When VV⁰ in 3C-SiC with side Sn+C+C at (+0.8, −0.6, 0)% strain is calculated with our DFT code (PBE, 216 sites), the ZFS parameter D is 751.5 MHz, the A_iso(¹³C, C1) is 75.4 MHz and the dipolar hf parameter b (¹³C, C1) is 9.61 MHz.
We ran VASP (PBE) on the NV defect (q = −1) in 3C-SiC with one C atom in a back position and strain components of −1.7%, −0.3% and 0% and found that its ZFS parameter D is 2179 MHz, its E is 410 MHz, its A_iso(¹³C, C1) is 46.6 MHz and its dipolar hf parameter b (¹³C, C1) is 28.2 MHz.
We ran our DFT code (PBE, 216 sites) on the NV⁻ center in diamond with one Si atom at a side site under (+1, +0.5, 0)% strain and found that its ZFS parameter D is 2249 MHz, its E is 258 MHz and its dipolar hf parameter b (¹³C, C1) is 19.2 MHz.